DFT results

Ge2VI6 in C2/m by r2SCAN+U+rVV10 -> electron affinity (EA) of a single layer 3.28 eV, net magnetic moment of the monolayer 3 μB per formula unit, vertical distance between the top and bottom atoms of a layer 3.58 Å, monolayer strain on release from the crystal 0.0 %, stacking period per layer in the parent crystal 6.89 Å, closest interlayer contact distance 4.16 Å
Au2SnF8 in P-1 by r2SCAN+rVV10 -> electron affinity (EA) of a single layer 7.21 eV, vertical distance between the top and bottom atoms of a layer 3.08 Å, stacking period per layer in the parent crystal 4.26 Å, closest interlayer contact distance 2.74 Å
Sc(IO3)3 in R-3 by r2SCAN+rVV10 -> electron affinity (EA) of a single layer 2.53 eV, vertical distance between the top and bottom atoms of a layer 2.61 Å, monolayer strain on release from the crystal 0.5 %, stacking period per layer in the parent crystal 4.63 Å, closest interlayer contact distance 2.77 Å
Rb2ZrBr8 in C2/m by r2SCAN+rVV10 -> electron affinity (EA) of a single layer 4.84 eV, vertical distance between the top and bottom atoms of a layer 3.67 Å, stacking period per layer in the parent crystal 5.49 Å, closest interlayer contact distance 3.76 Å
Ba2InO3I in P4/nmm by r2SCAN+rVV10 -> electron affinity (EA) of a single layer 4.36 eV, vertical distance between the top and bottom atoms of a layer 13.94 Å, monolayer strain on release from the crystal -0.2 %, stacking period per layer in the parent crystal 16.76 Å, closest interlayer contact distance 4.19 Å
Sb2S3 in R-3m by r2SCAN+rVV10 -> electron affinity (EA) of a single layer 5.05 eV, vertical distance between the top and bottom atoms of a layer 6.49 Å, monolayer strain on release from the crystal -0.2 %, stacking period per layer in the parent crystal 9.29 Å, closest interlayer contact distance 3.60 Å
CuMoTeO6 in P2_12_12 by r2SCAN+rVV10 -> electron affinity (EA) of a single layer 5.98 eV, net magnetic moment of the monolayer 1 μB per formula unit, vertical distance between the top and bottom atoms of a layer 7.40 Å, stacking period per layer in the parent crystal 8.71 Å, closest interlayer contact distance 2.81 Å
InTeSe in P2_1/c by r2SCAN+rVV10 -> electron affinity (EA) of a single layer 3.86 eV, vertical distance between the top and bottom atoms of a layer 5.74 Å, stacking period per layer in the parent crystal 7.78 Å, closest interlayer contact distance 3.91 Å
ZrGeTe3Se in Cmc21 by r2SCAN+rVV10 -> electron affinity (EA) of a single layer 4.14 eV, vertical distance between the top and bottom atoms of a layer 7.29 Å, stacking period per layer in the parent crystal 7.83 Å, closest interlayer contact distance 3.54 Å
CaB5O8(OH)·H2O in P2_1/c by r2SCAN+rVV10 -> electron affinity (EA) of a single layer 1.26 eV, vertical distance between the top and bottom atoms of a layer 11.33 Å, stacking period per layer in the parent crystal 9.68 Å, closest interlayer contact distance 1.77 Å
BiHgO2Br in P2_1/m by r2SCAN+rVV10 -> electron affinity (EA) of a single layer 3.80 eV, vertical distance between the top and bottom atoms of a layer 6.59 Å, stacking period per layer in the parent crystal 6.35 Å, closest interlayer contact distance 3.39 Å
Re2O7 in P2_12_12_1 by r2SCAN+rVV10 -> electron affinity (EA) of a single layer 6.05 eV, vertical distance between the top and bottom atoms of a layer 6.94 Å, stacking period per layer in the parent crystal 7.51 Å, closest interlayer contact distance 2.83 Å
Li2Mg(SeO3)2 in P-3 by r2SCAN+rVV10 -> electron affinity (EA) of a single layer 0.71 eV, vertical distance between the top and bottom atoms of a layer 3.93 Å, monolayer strain on release from the crystal -0.2 %, stacking period per layer in the parent crystal 6.22 Å, closest interlayer contact distance 3.45 Å
ZrTeSeS in P21/m by r2SCAN+rVV10 -> electron affinity (EA) of a single layer 4.88 eV, vertical distance between the top and bottom atoms of a layer 6.74 Å, monolayer strain on release from the crystal 0.0 %, stacking period per layer in the parent crystal 9.68 Å, closest interlayer contact distance 4.04 Å
MnSb2F12 in P-1 by r2SCAN+U+rVV10 -> electron affinity (EA) of a single layer 5.59 eV, vertical distance between the top and bottom atoms of a layer 6.82 Å, stacking period per layer in the parent crystal 9.19 Å, closest interlayer contact distance 2.82 Å